First-principles data

Task: estimate the rev-vdW-DF2 result for (CH₃)₂NNH₂ on Ru(0001) with 1.3 cod nm⁻² preadsorbed (1.59 nm² cell, cod: 1,5-cyclooctadiene).
Answer: d(N_ads–Ru_surf), shortest 2.19 Å, d_max(C-N) within the adsorbate 1.48 Å and N–N bond length in the adsorbate 1.48 Å